Computed values

r2SCAN run on amorphous gallium-zinc oxide (1:5 Ga:Zn), O atom (bonded to 2 Ga and 2 Zn; 3.74 Å from the defect) at an O vacancy (charge 0; the missing O was bonded to 1 Ga and 3 Zn; nearest metals Ga at 1.5 Å, Zn at 1.6 Å, Zn at 2.7 Å, Zn at 2.8 Å and Zn at 3.1 Å) (remark: such values missed their lab check; a learned potential made the glass) finished: quadrupole coupling C_Q of ¹⁷O = 4.17 MHz, field-gradient asymmetry η = 0.39
HSE06 on r2SCAN geometries run on amorphous In-Ga-Zn-O (In:Ga:Zn = 1:2:1), O atom (bonded to 1 Ga and 2 Zn; 2.68 Å from the defect) at an O vacancy holding one H (charge -1; as H on metal; the missing O was bonded to 1 In and 2 Ga; nearest metals Ga at 1.9 Å, Ga at 1.9 Å, Zn at 3.0 Å, Ga at 3.1 Å and Ga at 3.2 Å) (remark: such values missed their lab check; a learned potential made the glass; it may ionize in a larger cell; metals trap two of the electrons, and in HSE06 such forms are almost never as stable as charge +1; includes a lasting rearrangement of the glass) finished: quadrupole coupling C_Q of ¹⁷O = 4.87 MHz
r2SCAN run on amorphous In-Ga-Zn-O (In:Ga:Zn = 3:2:1), O atom (bonded to 1 In and 2 Ga; 1.69 Å from the defect) at interstitial H (charge +1; as a hydroxyl; nearest metals Ga at 2.5 Å, In at 2.6 Å, Ga at 2.6 Å, In at 2.7 Å and In at 2.8 Å) (remark: such values missed their lab check; a learned potential made the glass) finished: quadrupole coupling C_Q of ¹⁷O = 3.93 MHz, field-gradient asymmetry η = 0.76
r2SCAN run on amorphous indium-zinc oxide (1:2 In:Zn), O atom (bonded to 3 Zn; to 1 In and 3 Zn without the defect; 3.13 Å from the defect) at interstitial H (charge -1; as H on metal; nearest metals Zn at 1.6 Å, Zn at 1.7 Å, Zn at 3.2 Å, Zn at 3.2 Å and Zn at 3.2 Å) (remark: such values missed their lab check; a learned potential made the glass; usually not the lowest form at this charge) finished: quadrupole coupling C_Q of ¹⁷O = 3.87 MHz, field-gradient asymmetry η = 0.23